Computed values

According to hybrid DFT (HSE06), tetragonal SrZn$_{2}$AlGe [I4mm, tetragonal] has a DOS within ~0.2 eV of E$_{F}$ of 0.194 states/eV per atom, a Voigt–Reuss–Hill shear modulus of 47.38 GPa, a VRH-averaged elastic modulus E of 111.4 GPa, a stiffness matrix element C11 of 111.1 GPa, a stiffness matrix element C12 of 24.02 GPa and a stiffness matrix element C13 of 29.41 GPa.
At the TPSS level, orthorhombic Rh$_{2}$Sn$_{3}$Ge [Fmm2, orthorhombic] (remark: doubtful: it includes the strain energy of another functional's geometry) shows an E$_{f}$ of -0.43 eV atom⁻¹.
At the optB86b-vdW level, tetragonal Nb$_{4}$GaSi [I422, tetragonal] (at the lattice parameters of Zr$_{4}$GaSi) shows a DOS within ~0.2 eV of E$_{F}$ of 0.821 states/eV per atom.
According to hybrid DFT (HSE06), tetragonal Ti$_{3}$In [P4/mmm, tetragonal] has a calculated bandgap energy of 0.00 eV.